DFT results

When Ge substituting for Pt (next to 3 Pt and 3 Te) in Pt2Te3 [C2/m] (1 in every 12 substituted) is calculated with r2SCAN meta-GGA, the electronic density of states near the Fermi level (within about 0.4 eV) is 0.350 states/eV per atom.

We ran DFT-LDA on Se substituting for S in InY3S [Cmcm] (1 in every 6 substituted) and found that its electronic density of states near the Fermi level (within about 0.4 eV) is 0.797 states/eV per atom.

We ran v2-sregTM on Al substituting for Ga in GaInCa2N2 [P4mm] (1 in every 4 substituted) and found that its electronic density of states near the Fermi level (within about 0.4 eV) is 0.117 states/eV per atom.

We ran PBEsol+SOC on Nb substituting for Pa in fluorite protactinium dioxide (1 in every 8 substituted) and found that its electronic density of states near the Fermi level (within about 0.4 eV) is 0.875 states/eV per atom.

When Ba substituting for Sr in SrCuBi [P4/nmm] (12.5% Ba) is calculated with r2SCAN meta-GGA, the electronic density of states near the Fermi level (within about 0.4 eV) is 0.126 states/eV per atom.

We ran r2SCAN meta-GGA on the neutral Ru vacancy in Ru2GeSn [P4/mmm] (simulation box of 32 atoms) and found that its electronic density of states near the Fermi level (within about 0.4 eV) is 0.321 states/eV per atom.

We ran r2SCAN meta-GGA on NiCoNb2Hf2Ge4 [Cm] and found that its electronic density of states near the Fermi level (within about 0.4 eV) is 0.526 states/eV per atom and its ΔH_mix relative to HfNbNiGe2 (C2/m) and HfNbCoGe2 (C2/m) is 4.198 meV/atom.

We ran r2SCAN+D3(BJ)-ATM on O substituting for N (site 2 of 4) in NbTi4Zr2N7 [R-3m] (O doping level: 4.76%) and found that its electronic density of states near the Fermi level (within about 0.4 eV) is 0.387 states/eV per atom.

When Ga4InRhY [P4/mmm] is calculated with r2SCAN+SOC, the electronic density of states near the Fermi level (within about 0.4 eV) is 0.277 states/eV per atom.

When the neutral Pd vacancy in Pd3CdO4 [Pm-3n] (simulation box of 32 atoms) is calculated with r2SCAN meta-GGA, the electronic density of states near the Fermi level (within about 0.4 eV) is 0.255 states/eV per atom.

We ran DFT (PBEsol) on Mg2PdAu8 [C2/m] and found that its electronic density of states near the Fermi level (within about 0.4 eV) is 0.280 states/eV per atom, its VRH shear modulus G is 39.75 GPa, its E_VRH is 109.5 GPa, its Poisson's ratio (Hill) is 0.377, its longitudinal wave velocity of the polycrystalline aggregate is 3.588 km/s and its S-wave velocity of the polycrystalline material is 1.593 km/s.

We ran HSEsol on In substituting for B in dinickel boride [I4/mcm] (1 in every 8 substituted) and found that its electronic density of states near the Fermi level (within about 0.4 eV) is 0.378 states/eV per atom.

We ran HSEsol on La6PSb5 [C2/m] and found that its electronic density of states near the Fermi level (within about 0.4 eV) is 0.100 states/eV per atom.

We ran GFN1-xTB (tight binding) on P substituting for Si (site 7 of 7) in silicon carbide [Cm] (P doping level: 14.3%) and found that its electronic density of states near the Fermi level (within about 0.4 eV) is 0.088 states/eV per atom.

We ran DFT-LDA on Sn substituting for Al (4-fold site) in Al9Pd2Sr3 [Immm] (Sn doping level: 3.7%) (remark: doubtful: the cells may differ in a second way, such as a distortion that only some of them made, so their differences needn't come from the stated change) and found that its electronic density of states near the Fermi level (within about 0.4 eV) is 0.393 states/eV per atom.

When Fe substituting for V (site 1 of 3) in TaV3Ga2C2 [P3m1] (8.33% Fe) is calculated with TM, the electronic density of states near the Fermi level (within about 0.4 eV) is 0.555 states/eV per atom, the spin polarisation in the vicinity of the Fermi level is -2.11 % and the maximum local spin moment is 1.909 Bohr magnetons.

We ran HSE06 hybrid DFT on the neutral Mg vacancy (site 1 of 3) in CrVMg6O8 [P4/mmm] (simulation box of 32 atoms) and found that its electronic density of states near the Fermi level (within about 0.4 eV) is 0.069 states/eV per atom, its spin polarisation in the vicinity of the Fermi level is -12.14 %, its total magnetization of the cell is 0.719 Bohr magnetons and its maximum local spin moment is 2.815 Bohr magnetons.

We ran mBEEF on a neutral Ti-on-Al antisite defect (site 4 of 6) in Al12W2NbTi [Pmmm] (simulation box of 32 atoms) and found that its electronic density of states near the Fermi level (within about 0.4 eV) is 0.362 states/eV per atom.

We ran r2SCAN-L on a neutral Mg vacancy in MgY4Ga3 [P4/mmm] (32-atom cell) and found that its electronic density of states near the Fermi level (within about 0.4 eV) is 0.589 states/eV per atom.

When TiGeSe4 [I41/a] is calculated with r2SCAN meta-GGA, the electronic density of states near the Fermi level (within about 0.4 eV) is 0.301 states/eV per atom.

When TaW3S5Se3 [P1] is calculated with r2SCAN+D3(BJ)-ATM, the electronic density of states near the Fermi level (within about 0.4 eV) is 0.245 states/eV per atom.

When Zn substituting for Ag in InAg2Sc [Fm-3m] (1 in every 16 substituted) is calculated with HSE06 hybrid DFT, the electronic density of states near the Fermi level (within about 0.4 eV) is 0.286 states/eV per atom.

When In2Mg4N [I41/amd] is calculated with r2SCAN+rVV10, the electronic density of states near the Fermi level (within about 0.4 eV) is 0.156 states/eV per atom.

When a neutral O interstitial in W2TiMoTe8 [P-6m2] (36-atom cell) is calculated with r2SCAN meta-GGA, the electronic density of states near the Fermi level (within about 0.4 eV) is 0.268 states/eV per atom.